Computed values

DFT-r2SCAN predicts that YScTi4Co2 (Pm, No. 6) (1:1 superlattice) has a mean nearest-neighbour (NN) distance of scandium for a coordination number of 2 of 2.697 angstrom and a mean nearest-neighbour (NN) distance of yttrium for a coordination number of 2 of 2.735 angstrom.
DFT-r2SCAN predicts that YLu (P-3m1, No. 164) (2:2 superlattice) has a density ρ of 7.000 g/cm³, an average nearest-neighbor distance of 3.439 angstrom, an a-axis lattice constant of 3.594 angstrom, a unit cell dimension c of 11.19 angstrom, a mean nearest-neighbour (NN) distance of lutetium for a coordination number of 12 of 3.517 angstrom and a mean nearest-neighbour (NN) distance of yttrium for a coordination number of 12 of 3.561 angstrom.
MACE-MPA-0 (machine-learned potential) gives HfZrCu2Ga2 (P-6m2, No. 187) (2:2 superlattice) an atomic volume of 16.4 Å3/atom.
DFT-r2SCAN gives FrKAgAuTe2 (P3m1, No. 156) (1:1 superlattice) an atomic volume of 35.0 Å3/atom.